1. tetragonal AlAgCoTi (space group #99), (110) surface, 8.0-Å-thick slab: SOGGA E_vac − E_F 4.17 eV
2. rhombohedral NiCo3Ir (space group #160): r2SCAN K_0 237 GPa
3. trigonal BeSrAsH (space group #156): r2SCAN+D3(BJ) direction-averaged hole mass m_h (harmonic mean) 1.635 m₀
4. tetragonal Pt2Zr2Sr (space group #139), neutral point defect Pt_{i}, 25-site supercell, all Δμ = 0 relative to the elemental phases: PET-MAD-S 1.6 (machine-learned potential) defect formation enthalpy ΔH_f -0.71 eV
5. trigonal RuCrMo2N4 (space group #156): PBEsol V/N 9.3 Å³ per atom
6. Y3Pd3ZnCd2 (space group Amm2): optPBE-vdW (remark: doubtful: it includes the strain energy of another functional's geometry) mixing energy relative to YPdZn and YPdCd in the P-62m structure -2.729 meV per atom
7. triclinic InAl3Fe6Si6 (space group #1): PBEsol heat of formation -0.49 eV atom⁻¹
8. ZrF4 (space group Ccce), sheet, 2 layers: PET-OMat-S+D3(BJ) (machine-learned potential) cleavage energy E_cl 0.26 J/m^2
9. RhCoZnAl (space group F-43m): r2SCAN density of states within about 0.4 eV of the Fermi energy 0.458 states/eV per atom
10. trigonal Pt5S5Se3Te2 (space group #156), neutral point defect H_{i}, 45-site supercell, all Δμ = 0 relative to the elemental phases: HSE06+D3(BJ) (remark: doubtful: it includes the strain energy of another functional's geometry) defect formation enthalpy ΔH_f 0.60 eV
11. tetragonal Zn2AgPt2 (space group #127): r2SCAN+SOC density of states within about 0.2 eV of the Fermi energy 0.260 states/eV per atom
12. cubic AlCuNiIr (space group #216), (110) surface, 8.2-Å-thick slab: BEEF-vdW (remark: doubtful: it includes the strain energy of another functional's geometry) surface energy σ 1.89 J/m^2
13. tetragonal In2Ca4O (space group #141), point defect Pb_{Ca} (13-fold site), 1 of 16 replaced: r2SCAN density of states within about 0.4 eV of the Fermi energy 0.319 states/eV per atom
14. rhombohedral Mo5Ti2 (space group #166), molybdenum-site vanadium (site 2 of 3), 1 of 20 replaced: r2SCAN substitutional energy 0.21 eV
15. cubic CaSr4B3N6 (space group #229), point defect C_{N}, 1 of 12 replaced: SevenNet-l3i5 (machine-learned potential) substitutional energy 2.16 eV
16. hexagonal AlMo2Nb2C3 (space group #194), point defect Cd_{Al}, 25% Cd doping: optB88-vdW density of states within about 0.4 eV of the Fermi energy 0.436 states/eV per atom